Crystal & Symmetry & Case & Theory & Remark & Result \\
\hline
ZrNi2Si2 & P4/nmm & - & mBEEF & - & density of states within about 0.4 eV of the Fermi level 0.453 states/eV per atom \\
WPt2Cu & P4/mmm & neutral O(i) defect, 32-atom simulation cell, with respect to the elemental phases & PBEsol & - & defect formation energy 1.60 eV \\
La4LuScO9 & Cm & Cl(O) defect (site 1 of 9), 1/18 substitution & PBEsol & doubtful: the result may have an error that comes from the set-up or the analysis & largest spin moment on one atom 0.092 μB \\
Eu2ZnCu3Ga4 & Cm & - & HSE06 & - & theoretical band gap 0.00 eV \\
SnPtS2Te2 & Imm2 & - & PET-MAD-S 1.6 (machine-learned potential) & - & volume 26.6 Å³ per atom \\
K2CuO2 (100) & I4/mmm & 7.7-Å-thick slab & LDA & doubtful & work function 3.48 eV \\
Sn2AsTe (11-20) & R3m & 4.1-Å-thick slab & HSE06 & doubtful: it includes the strain energy of another functional's geometry & surface energy 0.23 J/m² \\
Ti2NbRh3 (110) & P4/mmm & 4.1-Å-thick slab & PBEsol & - & density of states within about 0.2 eV of the Fermi level 1.184 states/eV per atom \\